Calculated properties

DFT-PBEsol run on orthorhombic Hg₆SeTe₅ (Cmmm), cell parameters taken from Cd₆SeTe₅ finished: density of states within about 0.4 eV of the Fermi energy = 0.487 states/eV per atom
DFT-r2SCAN run on tetragonal Ga₈CuY₂ (P4/mmm), +0.5% [100] uniaxial strain finished: density of states within about 0.4 eV of the Fermi energy = 0.350 states/eV per atom, strain energy = 0.159 meV atom⁻¹, uniaxial stress (+ tensile, − compressive) = 0.503 GPa
GFN1-xTB (tight binding) run on hexagonal W₃NbS₈ (P-6m2), +2% [0001] uniaxial strain finished: density of states within about 0.4 eV of the Fermi energy = 0.267 states/eV per atom, strain energy = 1.562 meV atom⁻¹, uniaxial stress (+ tensile, − compressive) = 1.402 GPa
WC run on monoclinic AlAuRu₃B₇ (Pm), biaxially strained by +2% in the (001) plane finished: density of states within about 0.4 eV of the Fermi energy = 0.298 states/eV per atom
DFT (LDA) run on hexagonal W₃CsO₉ (P6/mmm) finished: density of states within about 0.4 eV of the Fermi energy = 0.122 states/eV per atom
DFT-PBEsol run on cubic Os₂CsS₆ (Fd-3m) finished: density of states within about 0.4 eV of the Fermi energy = 0.992 states/eV per atom
DFT-PBEsol run on cubic V₂C (Fd-3m) finished: density of states within about 0.4 eV of the Fermi energy = 0.930 states/eV per atom
rev-vdW-DF2 run on rhombohedral ordered Si₃.₅Ge₀.₅C₃ (R3m), at a pressure of 1 GPa (remark: doubtful) finished: density of states within about 0.4 eV of the Fermi energy = 0.130 states/eV per atom